Simulation summary

When the (001) surface of IrSbAs [P21/c] (8.8 Å film) is calculated with r2SCAN, the γ_surf is 1.26 J m⁻².
When the Cu₂SiSSe₂(1 0 0) surface [Cmc2₁] (t_film = 17.0 Å) is calculated with LDA (remark: doubtful: it includes the strain energy of another functional's geometry), the γ_surf is 0.33 J m⁻².
When the Sr₂CdSb₂(1 0 0) surface [Cmc2₁] (t_film = 9.5 Å) is calculated with HSE06, the γ_surf is 0.72 J m⁻².
When the anti-K2NiF4-type K₄OBr₂(1 0 0) surface (t_film = 7.7 Å) is calculated with vdW-DF2 (remark: doubtful: it includes the strain energy of another functional's geometry), the γ_surf is 0.25 J m⁻².
We ran r2SCAN on the (11-20) surface of SrNiCu2 [R-3m] (8.2 Å film) and found that its γ_surf is 1.19 J m⁻².
We ran PBEsol on the Au₂InSn(112̄0) surface [R3m] (t_film = 4.0 Å) and found that its γ_surf is 0.67 J m⁻².
When the Lu₂S₂Te(0 1 0) surface [Immm] (t_film = 13.1 Å) is calculated with HSE06, the γ_surf is 0.41 J m⁻².
When the (110) surface of LaYAg2 [Fm-3m] (10.4 Å film) is calculated with SOGGA (remark: doubtful: it includes the strain energy of another functional's geometry), the γ_surf is 1.00 J m⁻².